When cubic LaMg(100)/monoclinic Ba2ZnO3(001) is calculated with r2SCAN+rVV10, the shortest interatomic distance across the interface is 2.14 Å and the interface dipole potential step ΔV is 1.54 eV.

When tetragonal TaAs(103)/orthorhombic Sb2Se3(101) is calculated with r2SCAN+rVV10, the shortest interatomic distance across the interface is 2.60 Å and the interface dipole potential step ΔV is 0.0248 eV.

When tetragonal WSi2(101)/cubic LaAlO3(110), fit 2 is calculated with r2SCAN+rVV10, the shortest interatomic distance across the interface is 1.70 Å and the interface dipole potential step ΔV is 2.11 eV.

When tetragonal WO3(001)/cubic pyrochlore Ca2Ta2O7(100) is calculated with r2SCAN+rVV10, the shortest interatomic distance across the interface is 2.01 Å and the interface dipole potential step ΔV is 0.799 eV.

We ran r2SCAN+rVV10 on A15 Nb3Au(111)/rhombohedral NiBr2(0001) and found that its shortest interatomic distance across the interface is 2.70 Å and its interface dipole potential step ΔV is -0.959 eV.

We ran r2SCAN+rVV10 on tetragonal MoO2(001)/cubic PbS(100), fit 2 and found that its shortest interatomic distance across the interface is 2.36 Å and its interface dipole potential step ΔV is 0.229 eV.

When L12 ScRh3(111)/hexagonal BeO(0001)A is calculated with r2SCAN+rVV10, the shortest interatomic distance across the interface is 2.17 Å and the interface dipole potential step ΔV is 1.05 eV.

We ran r2SCAN+rVV10 on α-Al(110)/orthorhombic inverse perovskite Sr3SiO(100) and found that its shortest interatomic distance across the interface is 2.44 Å and its interface dipole potential step ΔV is 2.26 eV.

We ran r2SCAN+rVV10 on cubic BaZrO3(100)/cubic Si(100) and found that its shortest interatomic distance across the interface is 1.70 Å and its interface dipole potential step ΔV is -1.87 eV.

When orthorhombic Hf3AlN(021)/tetragonal BaS3(001) is calculated with r2SCAN+rVV10, the shortest interatomic distance across the interface is 2.21 Å and the interface dipole potential step ΔV is -0.121 eV.

When tetragonal Sn(110)/tetragonal Rb2HgO2(001) is calculated with r2SCAN+rVV10, the shortest interatomic distance across the interface is 2.12 Å and the interface dipole potential step ΔV is 2.80 eV.

When tetragonal Ni3P(110)/cubic RbBr(100) is calculated with r2SCAN+rVV10, the shortest interatomic distance across the interface is 2.55 Å and the interface dipole potential step ΔV is 1.73 eV.

We ran r2SCAN+rVV10 on L12-ordered CuAu3(110)/tetragonal CuBSe2(101) and found that its shortest interatomic distance across the interface is 2.48 Å and its interface dipole potential step ΔV is 0.397 eV.

When orthorhombic CsCuO(010)/cubic Si(111), fit 4 is calculated with r2SCAN+rVV10, the shortest interatomic distance across the interface is 3.65 Å.

We ran r2SCAN+rVV10 on hexagonal AuSn(0001)/face-centered cubic Ag(111), fit 3 and found that its shortest interatomic distance across the interface is 2.68 Å.

We ran r2SCAN+rVV10 on P63/mmc NiSb(10-10) on C2/c Cu6Sn5(001) and found that its shortest interatomic distance across the interface is 2.46 Å and its work function difference (NiSb minus Cu6Sn5) is 0.302 eV.